First-principles data

ordered Al0.25In0.75P0.75As0.25 (space group #38) | PBE+D3 (remark: doubtful: it includes the strain energy of another functional's geometry) | excess enthalpy over a mechanical mixture of Amm2 In4P3As and Amm2 Al4P3As 23.92 meV atom⁻¹
ordered Al0.75In0.25P0.75As0.25 (space group #38) | PBE+D3 (remark: doubtful: it includes the strain energy of another functional's geometry) | excess enthalpy over a mechanical mixture of Amm2 In4P3As and Amm2 Al4P3As 24.46 meV atom⁻¹